First-principles data

With r2SCAN+U, we obtain for LiMg2Fe3O10B2(100) surface (No. 55) a specific surface energy of 1.97 J/m^2.